Simulation summary

Q: What does r²SCAN give for BiScIn2O6 (R3) (temp. 300 K)?
A: The 50% thermal conductivity accumulation frequency at 100 nm grain size is 57 1/cm and the 90% thermal conductivity accumulation frequency at 100 nm grain size is 212 1/cm.

Q: What does r2SCAN+U give for Sr6ScCr(BO3)6 (R-3) (temp. 300 K)?
A: The 50% thermal conductivity accumulation frequency at 100 nm grain size is 63 1/cm and the 90% thermal conductivity accumulation frequency at 100 nm grain size is 216 1/cm.

Task: estimate the r2SCAN+rVV10 result for Sr2ScGaSe5 (Cmc2_1) (temp. 300 K).
Answer: 50% thermal conductivity accumulation frequency at 100 nm grain size 54 1/cm and 90% thermal conductivity accumulation frequency at 100 nm grain size 137 1/cm

Q: What does r²SCAN give for juangodoyite Na2Cu(CO3)2 (temp. 300 K)?
A: The 50% thermal conductivity accumulation frequency at 100 nm grain size is 56 1/cm and the 90% thermal conductivity accumulation frequency at 100 nm grain size is 157 1/cm.

Task: estimate the r2SCAN+rVV10 result for HgZnSe2 (P-4m2) (temp. 300 K).
Answer: 50% thermal conductivity accumulation frequency at 100 nm grain size 55 1/cm and 90% thermal conductivity accumulation frequency at 100 nm grain size 107 1/cm

Q: What does r²SCAN give for CdHPO3 (R-3) (at 600 K)?
A: The 50% thermal conductivity accumulation frequency at 100 nm grain size is 42 1/cm and the 90% thermal conductivity accumulation frequency at 100 nm grain size is 119 1/cm.

Q: What does r²SCAN give for CaAl2P2 (P6_3/mmc) (temp. 600 K)?
A: The 50% thermal conductivity accumulation frequency at 100 nm grain size is 132 1/cm and the 90% thermal conductivity accumulation frequency at 100 nm grain size is 224 1/cm.

Q: What does r2SCAN+U give for NaSrFeF6 (P2_12_12_1) (temp. 300 K)?
A: The 50% thermal conductivity accumulation frequency at 100 nm grain size is 46 1/cm and the 90% thermal conductivity accumulation frequency at 100 nm grain size is 221 1/cm.

Q: What does r2SCAN+U give for Ba4Mn3O10 (Cmce) (temp. 600 K)?
A: The 50% thermal conductivity accumulation frequency at 100 nm grain size is 62 1/cm and the 90% thermal conductivity accumulation frequency at 100 nm grain size is 372 1/cm.

Task: estimate the r2SCAN+rVV10 result for CrTeS (P3m1) (temp. 300 K).
Answer: 50% thermal conductivity accumulation frequency at 100 nm grain size 53 1/cm and 90% thermal conductivity accumulation frequency at 100 nm grain size 92 1/cm

Q: What does r2SCAN+U give for V2O3F (Amm2) (temp. 300 K)?
A: The 50% thermal conductivity accumulation frequency at 100 nm grain size is 155 1/cm and the 90% thermal conductivity accumulation frequency at 100 nm grain size is 332 1/cm.

Q: What does r2SCAN+U give for MnSO3 (R-3) (temp. 600 K)?
A: The 50% thermal conductivity accumulation frequency at 100 nm grain size is 54 1/cm and the 90% thermal conductivity accumulation frequency at 100 nm grain size is 168 1/cm.

Q: What does r²SCAN give for Bi2Ga2Al2O9 (Pbam) (at 300 K)?
A: The 50% thermal conductivity accumulation frequency at 100 nm grain size is 69 1/cm and the 90% thermal conductivity accumulation frequency at 100 nm grain size is 272 1/cm.

Q: What does r²SCAN give for CuMg2InS4 (I-42m) (temp. 600 K)?
A: The 50% thermal conductivity accumulation frequency at 100 nm grain size is 52 1/cm and the 90% thermal conductivity accumulation frequency at 100 nm grain size is 131 1/cm.

Task: estimate the r2SCAN+U result for AlCrF6 (R-3) (temp. 600 K).
Answer: 50% thermal conductivity accumulation frequency at 100 nm grain size 116 1/cm and 90% thermal conductivity accumulation frequency at 100 nm grain size 446 1/cm

Task: estimate the r2SCAN+U result for TiV2O4 (Fd-3m) (temp. 300 K).
Answer: 50% thermal conductivity accumulation frequency at 100 nm grain size 130 1/cm and 90% thermal conductivity accumulation frequency at 100 nm grain size 274 1/cm

Task: estimate the r²SCAN result for akimotoite (MgSiO3) (R-3) (temp. 300 K).
Answer: 50% thermal conductivity accumulation frequency at 100 nm grain size 182 1/cm and 90% thermal conductivity accumulation frequency at 100 nm grain size 415 1/cm

Q: What does r²SCAN give for CaCu2O4 (I41/a) (at 300 K)?
A: The 50% thermal conductivity accumulation frequency at 100 nm grain size is 103 1/cm and the 90% thermal conductivity accumulation frequency at 100 nm grain size is 212 1/cm.

Q: What does r2SCAN+U give for Mg2VF6 (P4_2/mnm) (temp. 600 K)?
A: The 50% thermal conductivity accumulation frequency at 100 nm grain size is 119 1/cm and the 90% thermal conductivity accumulation frequency at 100 nm grain size is 277 1/cm.

Task: estimate the r2SCAN+rVV10 result for AlAsO3 (R-3) (at 600 K).
Answer: 50% thermal conductivity accumulation frequency at 100 nm grain size 99 1/cm and 90% thermal conductivity accumulation frequency at 100 nm grain size 321 1/cm

Q: What does r2SCAN+rVV10 give for Cu(IO3)(OH) (Pnma) (at 300 K)?
A: The 50% thermal conductivity accumulation frequency at 100 nm grain size is 60 1/cm and the 90% thermal conductivity accumulation frequency at 100 nm grain size is 181 1/cm.

Q: What does r2SCAN+rVV10 give for CuGaSnSe4 (I-4) (temp. 600 K)?
A: The 50% thermal conductivity accumulation frequency at 100 nm grain size is 40 1/cm and the 90% thermal conductivity accumulation frequency at 100 nm grain size is 68 1/cm.

Q: What does r2SCAN+rVV10 give for AlPSe3S (P1) (temp. 600 K)?
A: The 50% thermal conductivity accumulation frequency at 100 nm grain size is 48 1/cm and the 90% thermal conductivity accumulation frequency at 100 nm grain size is 136 1/cm.

Task: estimate the r2SCAN+rVV10 result for BaS2 (C2/c) (temp. 300 K).
Answer: 50% thermal conductivity accumulation frequency at 100 nm grain size 53 1/cm and 90% thermal conductivity accumulation frequency at 100 nm grain size 108 1/cm

Task: estimate the r2SCAN+U result for FeGaTeO6 (P-31c) (temp. 300 K).
Answer: 50% thermal conductivity accumulation frequency at 100 nm grain size 102 1/cm and 90% thermal conductivity accumulation frequency at 100 nm grain size 282 1/cm

Task: estimate the r2SCAN+rVV10 result for NaAcS2 (I4_1/amd) (temp. 300 K).
Answer: 50% thermal conductivity accumulation frequency at 100 nm grain size 47 1/cm and 90% thermal conductivity accumulation frequency at 100 nm grain size 185 1/cm

Task: estimate the r²SCAN result for Sr2ZnCoO2Se2 (P3m1) (temp. 300 K).
Answer: 50% thermal conductivity accumulation frequency at 100 nm grain size 78 1/cm and 90% thermal conductivity accumulation frequency at 100 nm grain size 146 1/cm

Q: What does r2SCAN+U give for LiCaCrF6 (P-31c) (at 300 K)?
A: The 50% thermal conductivity accumulation frequency at 100 nm grain size is 79 1/cm and the 90% thermal conductivity accumulation frequency at 100 nm grain size is 216 1/cm.

Task: estimate the r²SCAN result for Ga2(SeO4)3 (R-3) (temp. 300 K).
Answer: 50% thermal conductivity accumulation frequency at 100 nm grain size 51 1/cm and 90% thermal conductivity accumulation frequency at 100 nm grain size 193 1/cm

Q: What does r2SCAN+rVV10 give for AlSbO3 (R-3) (temp. 300 K)?
A: The 50% thermal conductivity accumulation frequency at 100 nm grain size is 84 1/cm and the 90% thermal conductivity accumulation frequency at 100 nm grain size is 326 1/cm.

Q: What does r²SCAN give for BaVO3Cl (Pnma) (temp. 600 K)?
A: The 50% thermal conductivity accumulation frequency at 100 nm grain size is 173 1/cm and the 90% thermal conductivity accumulation frequency at 100 nm grain size is 568 1/cm.

Q: What does r2SCAN+U give for La2CoFeO6 (R-3) (temp. 600 K)?
A: The 50% thermal conductivity accumulation frequency at 100 nm grain size is 104 1/cm and the 90% thermal conductivity accumulation frequency at 100 nm grain size is 376 1/cm.